Relaxed structures from a DFT study of the reaction Rh(EtCp)(chd)* + O* → Rh(chd)* + cyclo[C(CH2CH3)(O)CHCHCHCH]* on Rh(111) precovered with 7.6 O per nm²

They can include metastable forms and reference structures, such as a clean host or a free molecule. Learned potentials proposed many of the starting structures, and made any amorphous part.

A slab (O12Rh100), relaxed in rev-vdW-DF2 with the first 50 atoms held:
112
Lattice="13.4753 0 0 -6.7377 11.67 0 0 0 27.5" pbc="T T F"
Rh 0 1.556 6
Rh 2.695 1.556 6
Rh 5.39 1.556 6
Rh 8.085 1.556 6
Rh 10.78 1.556 6
Rh -1.347 3.89 6
Rh 1.348 3.89 6
Rh 4.043 3.89 6
Rh 6.738 3.89 6
Rh 9.433 3.89 6
Rh -2.695 6.224 6
Rh 0 6.224 6
Rh 2.695 6.224 6
Rh 5.39 6.224 6
Rh 8.085 6.224 6
Rh -4.043 8.558 6
Rh -1.347 8.558 6
Rh 1.348 8.558 6
Rh 4.043 8.558 6
Rh 6.738 8.558 6
Rh -5.39 10.892 6
Rh -2.695 10.892 6
Rh 0 10.892 6
Rh 2.695 10.892 6
Rh 5.39 10.892 6
Rh 1.348 0.778 8.2
Rh 4.043 0.778 8.2
Rh 6.738 0.778 8.2
Rh 9.433 0.778 8.2
Rh 12.128 0.778 8.2
Rh 0 3.112 8.2
Rh 2.695 3.112 8.2
Rh 5.39 3.112 8.2
Rh 8.085 3.112 8.2
Rh 10.78 3.112 8.2
Rh -1.347 5.446 8.2
Rh 1.348 5.446 8.2
Rh 4.043 5.446 8.2
Rh 6.738 5.446 8.2
Rh 9.433 5.446 8.2
Rh -2.695 7.78 8.2
Rh 0 7.78 8.2
Rh 2.695 7.78 8.2
Rh 5.39 7.78 8.2
Rh 8.085 7.78 8.2
Rh -4.043 10.114 8.2
Rh -1.347 10.114 8.2
Rh 1.348 10.114 8.2
Rh 4.043 10.114 8.2
Rh 6.738 10.114 8.2
Rh 1.352 2.345 10.345
Rh 5.391 4.671 10.335
Rh -1.346 6.996 10.331
Rh -0.001 0.003 10.411
Rh 2.692 0.006 10.361
Rh 5.378 -0.001 10.376
Rh 10.796 0 10.368
Rh 4.041 2.337 10.397
Rh 6.741 2.324 10.358
Rh 9.427 2.326 10.361
Rh 12.125 2.328 10.381
Rh 0.004 4.683 10.36
Rh 2.697 4.666 10.397
Rh 8.07 4.666 10.357
Rh 10.776 4.667 10.365
Rh 1.354 6.995 10.364
Rh 4.04 7.015 10.362
Rh 6.724 7.011 10.371
Rh 9.421 7.008 10.357
Rh -5.384 9.34 10.385
Rh -2.684 9.336 10.356
Rh -0.003 9.333 10.393
Rh 2.677 9.348 10.382
Rh 5.385 9.336 10.363
Rh 1.352 11.655 10.363
Rh 9.407 3.944 12.512
Rh 8.002 6.199 12.517
Rh 2.692 1.596 12.59
Rh 10.771 1.606 12.585
Rh -1.411 3.947 12.569
Rh 1.316 3.942 12.601
Rh 6.775 3.89 12.59
Rh -2.744 6.158 12.578
Rh -0.014 6.225 12.587
Rh 2.675 6.178 12.649
Rh 5.416 6.256 12.608
Rh -4.061 8.495 12.644
Rh 6.734 8.474 12.591
Rh 4.054 8.561 12.628
Rh -2.675 10.879 12.571
Rh -0.032 10.867 12.577
Rh 5.331 1.511 12.652
Rh -0.07 1.61 12.684
Rh 8.089 1.586 12.657
Rh 4.011 3.874 12.67
Rh -1.352 8.546 12.671
Rh 1.304 8.609 12.664
Rh 2.662 10.917 12.665
Rh 5.411 10.925 12.682
Rh -5.374 10.89 12.767
O 6.698 0.688 13.846
O 5.459 3.132 13.828
O 4.111 5.477 13.848
O -2.733 7.628 13.847
O 2.676 7.774 13.82
O 4.031 10.126 13.849
O 1.389 0.906 13.857
O 9.5 0.888 13.868
O -0.072 3.267 13.853
O -0.02 7.705 13.868
O 6.705 9.955 13.858
O -3.914 10.102 13.854
